WOI(ads) → WI(ads) + O(ads) on Si-terminated tetragonal WSi$_2$(112)
functional: harmonic transition-state theory on r2SCAN+rVV10//rev-vdW-DF2
remark: the same calculation in rev-vdW-DF2 missed its lab check on barriers; the saddle has no imaginary mode on a rigid slab; the barrier may be too low, as DFT didn't follow the whole path
log10 of the forward rate constant in s⁻¹ at 200 °C: -1.0
log10 of the forward rate constant in s⁻¹ at 300 °C: 1.3
log10 of the forward rate constant in s⁻¹ at 400 °C: 3.0

*MoO$_2$Cl$_2$ → *MoO$_2$Cl + *Cl on C$_2$H$_5$*-precovered Mo(110), 3.6 C$_2$H$_5$* nm⁻², 1.12 nm² cell
functional: harmonic transition-state theory on rev-vdW-DF2
remark: this method missed its lab check on clean surfaces' barriers; it may split as it lands; no saddle, and the path may rise further; may be too fast, as any rise to the separated fragments isn't counted
log10 of the forward rate constant in s⁻¹ at 200 °C: 11.2
log10 of the forward rate constant in s⁻¹ at 300 °C: 11.5
log10 of the forward rate constant in s⁻¹ at 400 °C: 11.7

decomposition of adsorbed CH$_3$C to adsorbed CH$_3$ and adsorbed atomic carbon on Al/Ni-terminated NiAl(110)
functional: harmonic transition-state theory on RPBE//rev-vdW-DF2
log10 of the forward rate constant in s⁻¹ at 200 °C: -3.0
log10 of the forward rate constant in s⁻¹ at 300 °C: -0.2
log10 of the forward rate constant in s⁻¹ at 400 °C: 1.8
log10 of the reverse rate constant in s⁻¹ at 300 °C, per site at unit coverages: 7.8

bond cleavage in HCHO* yielding HCO* and H* on the Mo/N-terminated (001) facet of β-phase Mo$_2$N
functional: harmonic transition-state theory on optB88-vdW//rev-vdW-DF2
remark: the same calculation in rev-vdW-DF2 missed its lab check on barriers
log10 of the forward rate constant in s⁻¹ at 200 °C: 9.5
log10 of the forward rate constant in s⁻¹ at 300 °C: 10.1
log10 of the forward rate constant in s⁻¹ at 400 °C: 10.6
log10 of the reverse rate constant in s⁻¹ at 300 °C, per site at unit coverages: 8.3
log10 of the reactive sticking probability at 300 °C: 0.0

CH$_3$NH* → CH$_2$NH* + H* on the Al-terminated RuAl(100) surface
functional: harmonic transition-state theory on r2SCAN+rVV10//rev-vdW-DF2
remark: the same calculation in rev-vdW-DF2 missed its lab check on barriers
log10 of the forward rate constant in s⁻¹ at 200 °C: -1.0
log10 of the forward rate constant in s⁻¹ at 300 °C: 1.4
log10 of the forward rate constant in s⁻¹ at 400 °C: 3.2
log10 of the reverse rate constant in s⁻¹ at 300 °C, per site at unit coverages: 8.2

the reaction Pt(CH3)2* → Pt(CH2)(CH3)* + H* on Si-terminated PtSi(011) (axes b < a < c)
functional: harmonic transition-state theory on RPBE//rev-vdW-DF2
remark: a pose with a barely broken bond is lower
log10 of the forward rate constant in s⁻¹ at 200 °C: -6.8
log10 of the forward rate constant in s⁻¹ at 300 °C: -3.5
log10 of the forward rate constant in s⁻¹ at 400 °C: -1.1

reaction AlH(CH$_3$)$_2$Br(a) → AlH(CH$_3$)$_2$(a) + Br(a) on Al-terminated γ-TiAl(110)
functional: harmonic transition-state theory on rev-vdW-DF2
remark: this method missed its lab check on barriers; a bond is so stretched that an adsorbate may be little more than its pieces; the barrier may be far too high, as the path may not begin at the reactant's lowest pose; an earlier saddle may be higher
log10 of the forward rate constant in s⁻¹ at 200 °C: 7.7
log10 of the forward rate constant in s⁻¹ at 300 °C: 8.7
log10 of the forward rate constant in s⁻¹ at 400 °C: 9.3

the reaction CCHC* → CHC* + C* on Co(0001)
functional: harmonic transition-state theory on r2SCAN+rVV10//rev-vdW-DF2
remark: the same calculation in rev-vdW-DF2 missed its lab check on barriers; the barrier may be too low, as DFT didn't follow the whole path
log10 of the forward rate constant in s⁻¹ at 200 °C: 1.8
log10 of the forward rate constant in s⁻¹ at 300 °C: 3.8
log10 of the forward rate constant in s⁻¹ at 400 °C: 5.3
log10 of the reverse rate constant in s⁻¹ at 300 °C, per site at unit coverages: 4.7